Computed values

When tellurium on the selenium site in hexagonal TiSe [No. 187] (1-in-18 replacement) is calculated with r²SCAN+D3(BJ)-ATM, the substitutional energy is 1.54 eV.
When lanthanum on the strontium site (14-fold site) in hexagonal Ba$_2$Sr$_3$InGa$_5$ [No. 187] (1-in-12 replacement) is calculated with HSE, the substitutional energy is -0.48 eV.
We ran GGA-PBEsol on silver on the mercury site in CsCl-type CaHg (1-in-16 replacement) and found that its substitutional energy is 0.68 eV.
When tantalum on the hafnium site in tetragonal HfIrAl$_5$ [No. 123] (1-in-4 replacement) is calculated with r²SCAN, the substitutional energy is 1.20 eV.